Computed values

According to B3LYP, Mg₂BN₂Cl (C2/c) has a lowest optical phonon at the zone centre (negative if imaginary) of 69.61 cm⁻¹.
At the optB88-vdW level, Cs2Ag3H5 (C2/m) (remark: doubtful: it includes the strain energy of another functional's geometry) shows a formation energy of 0.0 eV/atom.
At the PET-OMat-S (machine-learned potential) level, MgSe (I-4m2) shows a highest zone-centre vibration of the computed cell of 295.1 cm⁻¹.
At the PBEsol level, InGa2Al2P5 (Imm2) shows a longitudinal speed of sound in a polycrystal of 6.244 km/s, a transverse speed of sound in a polycrystal of 3.511 km/s and an elastic Debye temperature of 420.0 K.
According to r²SCANh, Al₂B₃N₅ (Imm2) has a calculated smallest direct gap of 4.577 eV.
According to r2SCAN, Cu2Ga2Sn (P-3m1) has a volume of 17 Å³/atom.
At the r2SCAN level, Li₂KF₃ (I4/mmm) shows an electron effective mass of 0.62 m_e.
At the r2SCAN level, RuNbAs (F-43m) (lattice fixed to that of NbRuSb) (remark: without LO-TO splitting) shows a highest zone-center phonon of 190 cm-1.
According to r2SCAN, alpha-Ti (P6₃/mmc) (uniaxial strain ∥ [11-20]: -1%) has a lowest optical phonon at the zone centre (negative if imaginary) of 144.9 cm⁻¹.
According to r2SCAN, Cu₃Rh (P-6m2) has a resistivity at 300 K of 8 μΩ cm.
According to HSE06, MnFeSi8 (Cmmm) has a magnetic moment of 0.2 μB/atom.
According to PBE0, CdCu₂GeTe₄ (I-42m) has a calculated band gap of 1.3 eV.